We ran DFT (r2SCAN) on NiZnAl₄ [I4/mcm] (spin-orbit: if heavy) and found that its resistivity at 300 K of a square wire 8 nm wide in r2SCAN, with any correction for spin-orbit coupling is 26.7 μΩ cm. When YZr₄N₄ [I4/m] is calculated with DFT (r2SCAN), the resistivity at 300 K of a square wire 8 nm wide in r2SCAN, with any correction for spin-orbit coupling is 39.2 μΩ cm, the Drude lifetime of the electrons at 300 K in r2SCAN, with any correction for spin-orbit coupling is 8.8 fs, the phonon-limited resistivity at 77 K by Ziman's formula is 2.53 μΩ cm, the plasma energy in r2SCAN, with any correction for spin-orbit coupling is 4.13 eV, the rise of the phonon-limited resistivity with temperature at 300 K in r2SCAN, with any correction for spin-orbit coupling is 0.445 % per K and the ratio of the highest to the lowest resistivity by direction in r2SCAN, with any correction for spin-orbit coupling is 1.49. When divanadium carbide (V₂C) [P3̄m1] is calculated with DFT (r2SCAN), the resistivity at 300 K of a square wire 8 nm wide in r2SCAN, with any correction for spin-orbit coupling is 47.9 μΩ cm, the Drude lifetime of the electrons at 300 K is 26.9 fs, the phonon-limited resistivity at 77 K by Ziman's formula in r2SCAN, with any correction for spin-orbit coupling is 1.88 μΩ cm, the plasma energy in r2SCAN is 2.75 eV, the rise of the phonon-limited resistivity with temperature at 300 K in r2SCAN, with any correction for spin-orbit coupling is 0.439 % per K and the ratio of the highest to the lowest resistivity by direction in r2SCAN, with any correction for spin-orbit coupling is 1.22. We ran DFT (r2SCAN) on SrAg₆Si₂ [P4/mmm] and found that its resistivity at 300 K of a square wire 8 nm wide in r2SCAN, with any correction for spin-orbit coupling is 22.5 μΩ cm, its Drude lifetime of the electrons at 300 K in r2SCAN, with any correction for spin-orbit coupling is 15.3 fs, its phonon-limited resistivity at 77 K by Ziman's formula in r2SCAN, with any correction for spin-orbit coupling is 1.95 μΩ cm, its plasma energy in r2SCAN is 5.35 eV, its rise of the phonon-limited resistivity with temperature at 300 K in r2SCAN, with any correction for spin-orbit coupling is 0.362 % per K and its ratio of the highest to the lowest resistivity by direction in r2SCAN, with any correction for spin-orbit coupling is 1.15. We ran DFT (r2SCAN) on Zr₃GeSi [Cmmm] and found that its resistivity at 300 K of a square wire 8 nm wide in r2SCAN, with any correction for spin-orbit coupling is 48.7 μΩ cm, its Drude lifetime of the electrons at 300 K in r2SCAN, with any correction for spin-orbit coupling is 10.9 fs, its phonon-limited resistivity at 77 K by Ziman's formula is 5.19 μΩ cm, its plasma energy in r2SCAN, with any correction for spin-orbit coupling is 3.41 eV, its rise of the phonon-limited resistivity with temperature at 300 K in r2SCAN, with any correction for spin-orbit coupling is 0.373 % per K and its ratio of the highest to the lowest resistivity by direction in r2SCAN, with any correction for spin-orbit coupling is 1.17. We ran DFT (r2SCAN) on Sc3AsSe2 [Immm] and found that its resistivity at 300 K of a square wire 8 nm wide in r2SCAN, with any correction for spin-orbit coupling is 29.8 μΩ cm, its Drude lifetime of the electrons at 300 K in r2SCAN, with any correction for spin-orbit coupling is 9.0 fs, its phonon-limited resistivity at 77 K by Ziman's formula in r2SCAN, with any correction for spin-orbit coupling is 3.35 μΩ cm, its plasma energy in r2SCAN, with any correction for spin-orbit coupling is 4.67 eV, its rise of the phonon-limited resistivity with temperature at 300 K in r2SCAN, with any correction for spin-orbit coupling is 0.369 % per K and its ratio of the highest to the lowest resistivity by direction is 1.54. When Y₂ZrN₃ [P3̄m1] is calculated with DFT (r2SCAN), the resistivity at 300 K of a square wire 8 nm wide in r2SCAN, with any correction for spin-orbit coupling is 36.0 μΩ cm, the Drude lifetime of the electrons at 300 K in r2SCAN, with any correction for spin-orbit coupling is 10.6 fs, the phonon-limited resistivity at 77 K by Ziman's formula is 1.32 μΩ cm, the plasma energy in r2SCAN, with any correction for spin-orbit coupling is 4.68 eV, the rise of the phonon-limited resistivity with temperature at 300 K in r2SCAN, with any correction for spin-orbit coupling is 0.464 % per K and the ratio of the highest to the lowest resistivity by direction in r2SCAN, with any correction for spin-orbit coupling is 1.86. We ran DFT (r2SCAN) on Zr₃TiN₄ [R3̄m] and found that its resistivity at 300 K of a square wire 8 nm wide in r2SCAN, with any correction for spin-orbit coupling is 31.9 μΩ cm, its Drude lifetime of the electrons at 300 K in r2SCAN, with any correction for spin-orbit coupling is 4.6 fs, its phonon-limited resistivity at 77 K by Ziman's formula in r2SCAN, with any correction for spin-orbit coupling is 2.09 μΩ cm, its plasma energy in r2SCAN, with any correction for spin-orbit coupling is 7.03 eV, its rise of the phonon-limited resistivity with temperature at 300 K in r2SCAN, with any correction for spin-orbit coupling is 0.419 % per K and its ratio of the highest to the lowest resistivity by direction is 1.06.